## ordered Hf₀.₅Zr₀.₅O₂ in #7, tungsten-nitrogen pair (WHf–NO), polar orthorhombic phase, Hf and Zr in alternate (001) planes, charge 0, spin 1/2, on the O site with 2 Hf and 1 Zr at a mean 2.11 Å, about C1 symmetry, nucleus: Hf with 7 O at 2.02 to 2.31 Å, 3.77 Å from the atom with the most spin
HSE06 results
remark: hardly checked against measurements for such a metal; the isotropic part lacks core polarization
A_iso(¹⁷⁷Hf): 3.22 MHz
¹⁷⁷Hf anisotropic hyperfine parameter b (A∥ = a + 2b): 0.69 MHz

## HfO2 in Pca21, Mg on Hf's site next to Si on Hf's site, charge -1, spin 1/2, about C1 symmetry, nucleus: Hf with 7 O at 2.05 to 2.32 Å, 3.45 Å from the atom with the most spin
DD-PBE0 on HSE06 geometries results
remark: this charge is never the stable one; the electron may be partly the host's own; the isotropic part lacks core polarization
A_iso(¹⁷⁷Hf): -5.69 MHz
¹⁷⁷Hf anisotropic hyperfine parameter b (A∥ = a + 2b): 0.16 MHz